crystal & symmetry & theory & computed band gap [eV] \\
\hline
Ba(HF2)F & P42/mnm & G0W0 with spin-orbit coupling & 9.9 \\
TlIn3S5 & C2/m & HSE06 & 2.6 \\
NaHfON & R3̄m & G0W0 with spin-orbit coupling & 5.1 \\
CaNiRu₂B₂ & Cmmm & r2SCAN & 0.0 \\
Be2AlF7 & P-4m2 & HSE06 & 10.5 \\
BaZn₂Sb₂ & I4/mmm & r2SCAN & 0.0 \\
BPS3 & P213 & HSE06 & 3.6 \\
CoGeO3 & R-3 & r2SCAN & 1.4 \\